Crystal & System & Theory & Remark & Result \\
\hline
sphalerite-structure GaN:(Zn,Ta) with 4.17 at.% Zn and 2.08 at.% Ta relative to all cations & stress-free, one quasi-random Ga45Zn2TaN48 cell & HSE06 on r2SCAN+rVV10 geometries & not checked against measurements & relative energy (wurtzite phase = 0) 28.6 meV per formula unit \\
gas-phase reaction [Sr(NEtMe)2]2 → 2 Sr(NEtMe)2 & - & a collision-limit estimate on ωB97M(2)//PBE0-D3(BJ) & not checked against measurements & log10 of the upper limit to the high-pressure-limit rate constant (s⁻¹) at 200 °C -8.0; log10 of the upper limit to the high-pressure-limit rate constant (s⁻¹) at 300 °C -3.2; log10 of the upper limit to the high-pressure-limit rate constant (s⁻¹) at 400 °C 0.2 \\
gas-phase dissociative ionization e⁻ + GaMe2(AsH3) → GaMe(AsH3) + CH3⁺ + 2 e⁻ & - & PBE0-D3(BJ)//ωB97X-D3(BJ) & not checked against measurements & thermochemical onset at 0 K 11.58 eV \\
gas-phase protolysis MoH2Cp2 + HI → MoHCp2I + H2 & - & PW6B95-D3(BJ)//ωB97X-D3(BJ) & the same calculation in ωB97M-V missed its lab check on transition metals' reaction enthalpies & ΔHr(T = 298 K) -83.1 kJ mol⁻¹ \\